Simulation summary

Q: What does PBEsol+DMFT give for CoPS (cobalt phosphosulfide) [Pmn2_1]?
A: The highest long-lived on-site d-electron moment in the paramagnetic (PM) phase is 0.031 μB and the largest instantaneous d-electron local moment is 1.305 μB.

Q: What does r2SCAN+rVV10 give for the (101) surface of VWGe4 [P4/mmm] (9.1 Å film)?
A: The E_vac − EF is 4.99 eV.